Calculated properties

monoclinic YB2C2 (C2/m, monoclinic), neutral C monovacancy (VC), 30-atom cell | r2SCAN | density of states within about 0.4 eV of the Fermi energy: 0.168 states/eV per atom
cubic Si4GeC3 (P-43m, cubic), P-on-Ge substitution (PGe), 1 in 4 | PBEsol | density of states within about 0.4 eV of the Fermi energy: 0.053 states/eV per atom
hexagonal PdIr3Co12 (P-6m2, hexagonal) | PBEsol | density of states within about 0.4 eV of the Fermi energy: 1.090 states/eV per atom | spin polarization around the Fermi energy: -24.61 % | highest spin moment of any atom: 1.725 μ_B | energy relative to the composition-weighted average of IrCo3 and PdCo3 in their P-6m2 forms: 12.24 meV/atom
pyrite-type NiS2 (Pa-3), Sn substituting for Ni, 1 in 8 | SCAN | density of states within about 0.4 eV of the Fermi energy: 0.675 states/eV per atom
monoclinic ordered Pb3C2Sn0.5Ge0.5 (C2, monoclinic) | r2SCAN | density of states within about 0.4 eV of the Fermi energy: 0.201 states/eV per atom
trigonal NiCuSb2 (P-3m1, trigonal) | vdW-DF-cx | density of states within about 0.4 eV of the Fermi energy: 0.397 states/eV per atom
trigonal In2GaSb3 (P3m1, trigonal), neutral In monovacancy (VIn) (site 1 of 2), 24-atom cell | PBEsol | density of states within about 0.4 eV of the Fermi energy: 0.389 states/eV per atom
hexagonal Hf5Ga3 (P6_3/mcm, hexagonal), neutral Ga monovacancy (VGa), 32-atom cell | PBEsol | density of states within about 0.4 eV of the Fermi energy: 0.789 states/eV per atom
Heusler LiPd2Ge (Fm-3m) | PBEsol | density of states within about 0.4 eV of the Fermi energy: 0.439 states/eV per atom
TaNbMo2C2 (P3m1) | PBEsol | density of states within about 0.4 eV of the Fermi energy: 0.406 states/eV per atom
beta′-ZnAg, neutral Ag monovacancy (VAg), 32-atom cell | r2SCAN | density of states within about 0.4 eV of the Fermi energy: 0.254 states/eV per atom
hexagonal Pt6Si2Ge (P-6, hexagonal) | PBE | density of states within about 0.4 eV of the Fermi energy: 0.212 states/eV per atom
trigonal ScGe2GaTe5 (P3m1, trigonal) | PBEsol | density of states within about 0.4 eV of the Fermi energy: 0.371 states/eV per atom
trigonal Si3CSn2 (P3m1, trigonal), neutral C antisite on the Si site (CSi) (next to 1 C), 24-atom cell | LAK | density of states within about 0.4 eV of the Fermi energy: 0.107 states/eV per atom
monoclinic Ta3Nb4VC5N3 (Cm, monoclinic) | RPBE | density of states within about 0.4 eV of the Fermi energy: 0.593 states/eV per atom
hexagonal NbW3Se8 (P-6m2, hexagonal), I-on-Se substitution (ISe) (site 2 of 4), 1 in 24 | r2SCAN | density of states within about 0.4 eV of the Fermi energy: 0.275 states/eV per atom
trigonal TaMoS2Se2 (P3m1, trigonal), neutral Mo monovacancy (VMo), 24-atom cell | PBE+D3(BJ) | density of states within about 0.4 eV of the Fermi energy: 0.655 states/eV per atom
cubic Sc3TiN4 (Pm-3m, cubic) | PBE (remark: doubtful) | density of states within about 0.4 eV of the Fermi energy: 0.171 states/eV per atom | energy relative to the composition-weighted average of ScN and TiN in their Fm-3m forms: 16.30 meV/atom
TiCrC2 (R-3m), Fe substituting for Cr, 1 in 7 | r2SCAN | density of states within about 0.4 eV of the Fermi energy: 0.435 states/eV per atom | spin polarization around the Fermi energy: 43.46 % | M_tot per cell: 13.19 μ_B | highest spin moment of any atom: 2.372 μ_B
orthorhombic ordered Mg1.5Zn0.5In (Amm2, orthorhombic) | r2SCAN | density of states within about 0.4 eV of the Fermi energy: 0.361 states/eV per atom | energy relative to the composition-weighted average of MgIn and MgZn in their P-6m2 forms: 6.803 meV/atom
hexagonal TaNb2P3 (P-6m2, hexagonal), neutral P monovacancy (VP) (next to 6 Nb), 24-atom cell | LAK | density of states within about 0.4 eV of the Fermi energy: 0.315 states/eV per atom
Hf3CN2 (P6322), Se substituting for N (site 1 of 2), 25% Se | LAK | density of states within about 0.4 eV of the Fermi energy: 0.202 states/eV per atom
WVSe4, 2D sheet | PBEsol (remark: doubtful) | density of states within about 0.4 eV of the Fermi energy: 0.488 states/eV per atom | spin polarization around the Fermi energy: -15.08 %
monoclinic ordered TiSi0.5Ge0.5 (C2/m, monoclinic), neutral Ti antisite on the Ge site (TiGe), under +2.4% of biaxial strain in the (001) plane (on the ordered crystal's own axes), 36-atom cell | PBEsol | density of states within about 0.4 eV of the Fermi energy: 0.727 states/eV per atom